Calculated properties

Task: estimate the r²SCAN-D4/SMD//B3LYP-D4 result for the aqueous oxidation of the Ge-Ge bond of GeH(GeH3)(SiH3)-GeH3 (a cluster model of SiGe) by HO2⁻ (3 further explicit waters, etchant at 1 mol/L, one-step oxidation) (remark: this method missed its lab check).
Answer: ΔG of the reactant complex vs. separated reactants (25 °C) 16.6 kJ mol⁻¹, Gibbs energy of the transition state relative to the separated reactants (2 Ge-O bonds form, Ge-Ge breaks and O-O breaks, 25 °C) 78.5 kJ/mol and ΔG of the product complex vs. separated reactants (25 °C) -310.3 kJ mol⁻¹

Q: What does ωB97M-V//ωB97X-D3(BJ) give for bond scission in a free Ir(SiH₃)(CO)₄ molecule to form Ir(SiH₃)(CO)₃ and CO (remark: not checked against measurements)?
A: The bond dissociation energy at 0 K is 1.11 eV.

Task: estimate the HSE06-D3(BJ)//r²SCAN+rVV10 result for the reaction OH* + MeSH → SMe* + H2O (MeSH = methanethiol) on methylated amorphous SiO₂ with 2.8 Si-CH₃/nm² and 1.4 OH/nm² (model of SiOCH) (1.45 nm² periodic slab model) (remark: not checked against measurements; one patch of a glass that a learned potential made; the slab may have a lower form).
Answer: ΔE, separated reactants → adsorbed products 0.01 eV, reaction energy from the separated reactants to the separated products 0.31 eV and by-product desorption energy 0.30 eV

Task: estimate the RPBE result for interstitial B at the coincidence interface of C54 TiSi2(001) with bcc Ta(110) (solute coverage of one atom per 1.18 nm², 6 surface cells matched to 15, twisted by 10.7°, Ta under 1.6% and 0.2% strain, shortest axis taken as a and longest as c) (remark: not checked against measurements; an idealized interface, with no sites tried inside the Ta).
Answer: E_seg at the most stable site, relative to a bulk TiSi₂ interstitial site (negative = bound) -1.04 eV

Q: What does ωB97M-V/SMD//B3LYP-D4 give for the aqueous cleavage of the Al-F bond of [AlF(H2O)4-F]⁺ by F⁻ (3 additional explicit H₂O, etchant at 1 mol L⁻¹, path starting with binding of the new group at the metal center) (remark: this method missed its lab check)?
A: The electronic energy of the pre-reaction complex with respect to the separated reactants is -96.5 kJ mol⁻¹, the E_el(TS1, Al-F formation) − E_el(separated reactants) is -56.7 kJ mol⁻¹, the relative electronic energy of the intermediate with the bond uncleaved and a new ligand other than water at the metal center (separated reactants = 0) is -118.9 kJ mol⁻¹, the second-step (Al–F bond scission) transition-state electronic energy relative to the reactants at infinite separation is -56.0 kJ mol⁻¹ and the relative electronic energy of the product complex (separated reactants set to zero) is -99.1 kJ mol⁻¹.

Task: estimate the transition-state theory with Eckart tunneling on ωB97M-V//ωB97X-D3(BJ) result for the gas-phase oxidative addition Ru(C2H5)Cp(CO) + NH3 → RuH(C2H5)(NH2)Cp(CO) (remark: this method missed its lab check on rates; may be far slower at low pressure).
Answer: common logarithm of the limiting high-pressure reaction probability per collision at 100 °C -19.2, common logarithm of the limiting high-pressure reaction probability per collision at 200 °C -16.1, common logarithm of the limiting high-pressure reaction probability per collision at 300 °C -14.0 and common logarithm of the limiting high-pressure reaction probability per collision at 400 °C -12.5

Q: What does optB88-vdW//r²SCAN+rVV10 give for tetrakis(ethylmethylamido)hafnium adsorbed on clean (100) facet of Cu (1.01 nm² periodic slab model) (remark: not checked against measurements; crowded by its periodic images)?
A: The molecular adsorption energy, E(surface + molecule) − E(surface) − E(molecule) is -1.82 eV.

Q: What does HISS give for model 2 of the a-SiO₂/a-InGaZnO₄ interface with a nearby oxygen vacancy (layer: amorphous SiO₂, distance from interface 2: 3.0 Å, bonded atoms: 2 Si) (remark: one site in one model; a nearby site is lower; a lower state of another sort isn't counted; the same calculation in HSE06 missed its lab check)?
A: The trap energy E_T − E_V for the +2/0 transition, with respect to the a-InGaZnO₄ valence band is 3.29 eV.

Task: estimate the r²SCAN+rVV10 result for the etch step F2(g) → F (on a further Si) + F (on the site's neighbour Si and the site's own Si), with the surface's Si-Si (the named bond) parted (the first reaction of F2 near the Si-Si back bond of (*Ge)(*Si)(*SiF)SiF; Ge in place of one of the site's Si neighbours) on F-terminated Si(100)-(2×1) (one F per dimer atom) (lateral cell size: 1.18 nm²) (remark: this method missed its lab check on barriers; another bond may react more easily; no saddle was found).
Answer: activation energy E_a referenced to the path's starting point 0.00 eV

Q: What does r²SCAN + Landauer transport give for substitutional Mn on the Al site at the Σ5(310)[001] symmetric tilt grain boundary of CsCl-type RuAl (boundary loaded with 3.55 solute atoms per nm²) (remark: this method missed its lab check on pure metals' clean boundaries; what a magnetic solute adds depends strongly on the functional; may not be converged)?
A: The spin-up channel area-specific resistance is 5.02 fΩ m² and the spin-down resistance-area product is 4.94 fΩ m².

Task: estimate the DFT-r2SCAN result for an O atom (bonded to 1 In and 3 Zn; 2.52 Å from the defect) at an O vacancy holding two H (charge 0; as two H on metals; the missing O was bonded to 3 In; nearest metals In at 2.0 Å, In at 2.3 Å, In at 2.8 Å, Zn at 3.5 Å and Zn at 3.6 Å) in amorphous ternary oxide containing indium and zinc in a mole ratio of 1 to 5 (remark: not checked against measurements; a learned potential made the glass; with the core hole its sign may differ).
Answer: initial-state O 1s core-level shift (CLS) from the mean O binding energy in the defect-free film 0.11 eV and O 1s binding energy shift in the initial-state approximation, relative to the same atom without the defect -0.29 eV

Task: estimate the B2GP-PLYP-D3(BJ)//ωB97X-D3(BJ) result for the gas-phase dissociative electron attachment e⁻ + ReO2Me → ReO2⁻ + CH3 (remark: not checked against measurements).
Answer: thermodynamic threshold (T = 0 K) 1.08 eV

Q: What does scalar-relativistic CCSD(T) give for a free pair of neutral bromine and hafnium atoms (zero of energy at infinitely separated atoms, lowest electronic state obtained) (remark: not checked against measurements; lacks spin-orbit coupling, which matters here)?
A: The V(r = 1.8 Å) is 3.132 eV.

Task: estimate the r²SCAN+rVV10 result for PH3 adsorbed on Ir(111), with a quarter layer of O in fcc hollows (2×2) (coverage 0.98 per nm², intact) (remark: at best metastable, as a reacted form is lower in r2SCAN+rVV10).
Answer: Q_Bader(adsorbate), net 0.41 e and ΔΦ_ads -0.78 eV

Q: What does DFT (LDA) give for Ba-doped polar orthorhombic HfO₂ (Pca2₁) with Ba on 3.12% of cation sites and charge-compensating vacancies on 1.56% of O sites (coherent with the (111) plane of the polar phase at -3% biaxial strain, in its own most stable orientation, one SQS supercell (Hf₃₁BaO₆₃)) (remark: not checked against measurements)?
A: The relative energy with respect to the ferroelectric Pca2_1 film is 0.0 meV per formula unit.

Task: estimate the ωB97M-V/C-PCM//B3LYP-D4 with no outer waters result for the reaction of [Cd(H₂O)₇]²⁺ with C₂H₆O₇P₂²⁻ in water to give [Cd(C₂H₆O₇P₂)(H₂O)₄] and 3 H₂O (ligand, in any protonation state: 1-hydroxyethane-1,1-diphosphonate) (remark: the same calculation in ωB97M-V/SMD missed its lab check).
Answer: lg K for complex formation at 25 °C 21.9